DFT results

HSEsol run on Heusler InAg2Er finished: net spin moment = 0.77 μB per atom
LDA run on In4NPAs2 in Pmm2, Sb_P, 1 in 4 (remark: doubtful: it includes the strain energy of another functional's geometry) finished: substitutional energy = 0.35 eV
GAM run on Ga5PAs3Sb(11-20) slab in R3m, 6.1 Å film finished: CBM depth below vacuum = 4.47 eV
r2SCAN run on SnSi5CGe5 in Pmm2 finished: N(E) within ~0.4 eV of E_F = 0.104 states/eV per atom
HSE06 run on Cu2ZnSnS4 in I-4, Hf substituting for Zn, 1 in 5 finished: theoretical HOMO-LUMO gap = 0.000 eV
PET-OMAD-S (machine-learned potential) run on intermetallic Ca2RuGa3(10-10) slab in P6_3/mmc, 4.7 Å film finished: surface energy = 0.78 J m-2
MS0 run on Hf2TiSe4Te2 in C2/m, sheet, 1 layer finished: work function Φ = 5.02 eV
LDA run on Sn3GeSSe7 in P3m1, neutral Se vacancy (site 3 of 7), 48-atom cell, from the pure elements (remark: doubtful) finished: energy of formation = 0.57 eV
r²SCAN+D3(BJ) run on WMo4S10 in Cm, sheet, 1 layer (remark: doubtful) finished: harmonic average of the effective mass of holes over crystal directions = 2.750 m_e
HSE06 run on La3Y5S8 (lanthanum yttrium sulfide) in R-3m, V_S⁰ (next to 3 La and 3 Y), 32-atom cell finished: N(E) within ~0.4 eV of E_F = 0.409 states/eV per atom
r2SCAN run on Tl2CrF6 in P-3m1, (10-11) surface, 10.4 Å film finished: surface energy = 0.10 J m-2
HSE06 run on Sr2PtNi3Ge4 in P-4m2, neutral Ge vacancy (site 2 of 3), 30-atom cell, from the pure elements (remark: doubtful: it includes the strain energy of another functional's geometry) finished: energy of formation = 1.96 eV
PBEsol+DMFT run on ScNiAlO4 in Imma, neutral Sc-on-Ni antisite, 28-atom cell (remark: not the ground state) finished: highest long-lived on-site d-electron moment in the paramagnetic (PM) phase = 1.900 μ_B, largest equal-time local magnetic moment of any d shell = 1.940 μ_B
SG4 run on intermetallic Sr4PtAg in P4/mmm, V_Sr⁰, 24-atom cell finished: N(E) within ~0.4 eV of E_F = 0.518 states/eV per atom
r2SCAN run on YNiZn11 in P-1, neutral Ni-on-Zn antisite (next to 1 Ni, 2 Y and 9 Zn), 26-atom cell finished: N(E) within ~0.4 eV of E_F = 0.386 states/eV per atom
HSE06 run on NbGa2PO8 in P-4 (remark: doubtful) finished: harmonic average of the effective mass of holes over crystal directions = 7.014 m_e
RS-DDH run on NaAgF4 (sodium silver fluoride) in Fmmm, K_Na, 1 in 4 (remark: doubtful) finished: theoretical max. energy gap near E_F = 5.090 eV
HISS run on Mg5Pd4Ni in P4/mmm, (110) surface, 8.5 Å film (remark: doubtful) finished: N(E) within ~0.2 eV of E_F = 0.293 states/eV per atom
PET-OMAD-S (machine-learned potential) run on intermetallic Ti3Al in I4/mmm, V_Ti⁰ (site 1 of 2), 36-atom cell, Ti-rich finished: energy of formation = 2.39 eV
PBEsol run on intermetallic HfRhPtAl in I-4m2, Ta_Hf, 1 in 8 finished: substitutional energy = 1.24 eV
PBEsol run on MnZn2O3 (manganese zinc oxide) in Cc, H_i⁰, 36-atom cell (remark: doubtful: it relaxed to a cell whose proportions differ from the given one's by over 8%) finished: net μ_spin per cell = 0.028 μ_B, maximum local spin moment = 3.889 μ_B
PBEsol+D3 run on Sn3S4Se2, P substituting for Se in a sheet, 25% P (remark: doubtful) finished: net μ_spin per cell = 0.328 μ_B, maximum local spin moment = 0.052 μ_B
r²SCAN+rVV10 run on intermetallic NiAgCu2Al6(11-20) slab in P3m1, 8.3 Å film finished: work function Φ = 4.73 eV
r2SCAN run on Ga2PAs(010) slab in P2_1/m, 5.9 Å film finished: surface energy = 0.91 J m-2